First-principles data

At the HSE06 hybrid DFT level, LiSrF3 in Pm-3m shows a calculated band gap of 9.51 eV.

At the r2SCAN meta-GGA level, hexagonal Zr6TcAs2 in #189 shows a calculated band gap of 0.00 eV.

According to r2SCAN+rVV10, orthorhombic Cs2PtSn2 in #65 has a net magnetic moment of 0.00 μB per atom.

According to r2SCAN meta-GGA, cubic NaTl2Sn in #225 has a volume of 28.0 Å³ per atom.

At the HSE06 hybrid DFT level, TlScTe2 in R-3m shows a calculated band gap of 0.51 eV.

At the r2SCAN meta-GGA level, tetragonal Pt2ZnGe3 in #115 shows a net magnetic moment of 0.00 μB per atom.

At the linear response in r2SCAN level, rhombohedral Ag5Ge in #155 shows an electron-phonon coupling λ of 0.57.

Experimentally, La2Be2O5 (C2/c) has a static permittivity of 25. According to r2SCAN meta-GGA, monoclinic La2Be2O5 in #15 has a static dielectric constant of 36.9.

According to r2SCAN meta-GGA, orthorhombic ScHfNi2H6 in #38 has a volume of 7.7 Å³ per atom.

According to optB86b-vdW, TaHSe2 in R3m has a density of 8.33 g/cm³ and an energy above competing phases of -144 meV/atom.

According to HSE06 hybrid DFT, monoclinic KAsH2 in #11 has a calculated least direct gap of 2.74 eV.

At the GW (G0W0@r2SCAN) level, cubic LuAc2AlO6 in #225 (start: r²SCAN) shows a calculated band gap of 5.40 eV.

At the r2SCAN+rVV10 level, cubic ThSn in #225 shows a formation energy of -0.63 eV per atom.

According to PBEsol, quasi-harmonic to first order, CaC6 in R-3m has a mean linear thermal expansion at 300 K by PBEsol of 6.2 10⁻⁶/K, a mean linear thermal expansion from 300 to 1000 K by PBEsol of 7.8 10⁻⁶/K and a mean Grüneisen parameter at 300 K by PBEsol of 1.02.

At the HSE06 hybrid DFT level, monoclinic Li2TiSe3 in #12 shows a calculated band gap of 1.11 eV.

At the DFT (PBEsol) level, tetragonal ScGa2Al3 in #123 shows a volume of 16.6 Å³ per atom.

According to perturbation theory (r2SCAN), rhombohedral KNa2Cu3As2 in #166 (temperature: 600, bands: hse06, carriers: electrons, doping: 20) has an electronic permittivity, as AMSET was given it of 10.7.

At the r2SCAN meta-GGA level, orthorhombic NdInO3 in #62 shows a density of 7.45 g/cm³ and an energy above competing phases of -21 meV/atom.

According to DFT (PBEsol), Cu3InS4 in P-4m2 has a volume of 18.7 Å³ per atom.

According to r2SCAN meta-GGA, orthorhombic BaTiS3 in #62 has a formation energy of -1.90 eV per atom.

According to r2SCAN meta-GGA, cubic Ca3Bi2Ti3O12 in #230 has a calculated band gap of 3.03 eV.

At the r2SCAN meta-GGA level, orthorhombic Sc2WO6 in #19 shows a volume of 11.7 Å³ per atom.

According to r2SCAN meta-GGA, rhombohedral Ag3RhNb2S6 in #166 has a volume of 19.2 Å³ per atom.

According to phonons alone in PBEsol, at 300 K, tetragonal CsTi2Sb2H in #123 has a mean free path of electrons at 300 K of 7.3 nm.

At the G0W0@r2SCAN level, trigonal CaIn3P3 in #156 (start: r²SCAN) shows a least direct gap by G0W0 from r2SCAN of 1.32 eV and an excess of the least direct gap over the band gap by G0W0 from r2SCAN of 0.00 eV.

At the r2SCAN meta-GGA level, tetragonal HfZrGe in #139 shows a volume of 19.7 Å³ per atom.

According to r2SCAN+rVV10 with independent particles and HSE06's gap, at 589 nm, tetragonal NaReO2F4 in #113 has a birefringence at 589 nm, if that lies below the direct gap of 0.025 and a refractive index at 589 nm, if that lies below the direct gap of 1.75.

According to r2SCAN meta-GGA, monoclinic ScCN2H(CN2) in #8 (remark: without LO-TO splitting) has a highest zone-center phonon frequency of 2916 cm⁻¹.

At the r2SCAN meta-GGA level, monoclinic Mg2TaN3 in #15 shows a density of 7.29 g/cm³, an energy above competing phases of 13 meV/atom and a cohesive energy of 5.60 eV/atom.

At the r2SCAN meta-GGA level, tetragonal Cs2VOF5 in #107 shows a calculated Kane energy of the transition across the least direct gap of 0.00 eV.

According to r2SCAN meta-GGA, tetragonal BeAs2 in #141 has a formation energy of -0.22 eV per atom.

At the r2SCAN meta-GGA level, tetragonal Mg2SiC2 in #122 shows a formation energy of -0.01 eV per atom.